Calculated properties

Crystal  Symmetry  Functional  Result
NiInO3  Pnma  DFT-r2SCAN  net magnetic moment 0.2 μB per atom
orthorhombic BaN2O2Si2  No. 60  DFT-r2SCAN  net magnetic moment 0.0 μB per atom
Ni7Si  P4332  DFT-r2SCAN  shear modulus 89 GPa; Young's modulus 235 GPa
trigonal Ga11In12P23Si2  No. 156  DFT-HSE06  net magnetic moment 0.0 μB per atom
triclinic Cu7Ge4InMn4Se16  No. 1  DFT-HSE06  density 5.11 g/cm³; energy above competing phases 63 meV/atom
rhombohedral Ce2O10UY2(01-15) slab  No. 166  DFT-r2SCAN  ionization potential 6.5 eV
orthorhombic Ba2N18Sr4W6Y3  No. 71  DFT-r2SCAN  formation energy -1.2 eV per atom
orthorhombic O8SnTi3  No. 65  r2SCAN+U  shear modulus 113 GPa; Young's modulus 292 GPa
triclinic Ba4Na2O5  No. 2  r2SCAN+rVV10  density 5.31 g/cm³; energy above competing phases 67 meV/atom; cohesive energy 4.68 eV/atom
rhombohedral C2Ti2Zr  No. 166  DFT-r2SCAN  volume 13 Å³ per atom
hexagonal AsCdRb  No. 194  r2SCAN+rVV10  net magnetic moment 0.0 μB per atom
triclinic Cs8ReS40Si8Ta7  No. 1  HSEsol  volume 26 Å³ per atom